Simulation summary

Formula, System, Theory, Remark, Result
hydroxylated α-Al2O3(0001) slab carrying 15.3 bridging OH groups per square nanometer of surface, "C atom (bonded to 3 H and Al; C-Al 1.98 Å; one of 2 alike) of intact adsorbed Al2Me6, adsorbed at an areal density of 0.73/nm²", HSE06 ΔSCF on r2SCAN+rVV10 geometries, "not checked against measurements; partly dissociated, with a bond stretched by over 18%", core-level C 1s binding-energy shift (relative to C bonded to 3 H and Al in gaseous Al2Me6) -1.59 eV
amorphous SiO2 with 4.1 Si-CH3 per nm², "C atom (in a molecule with no bond to the surface; bonded to 3 H and N; one of 4 alike) of intact adsorbed Zr(NEtMe)4, coverage 0.69 per nm²", HSE06 ΔSCF on r2SCAN+rVV10 geometries, "not checked against measurements; one small patch, and a learned potential made the glass", C 1s BE shift relative to the average over 4 C atoms with 3 H and one N neighbor in free Zr(NEtMe)4 molecules -0.71 eV
"hydroxylated monoclinic HfO2(-111), with 2.3 terminal OH and 2.3 bridging OH per nm²", "C atom (in C4H12NSi; bonded to 2 H, N and C; one of 2 alike) of the adsorbed product of the step O-H* + SiH2(NEt2)2 → O-SiH2(NEt2)* + HNEt2, coverage 0.76 per nm²", PBEsol ΔSCF on r2SCAN+rVV10 geometries, not checked against measurements; the product may have lower forms, "core-level C 1s binding-energy shift relative to C bonded to 2 H, N and C in gaseous SiH2(NEt2)2 -0.78 eV"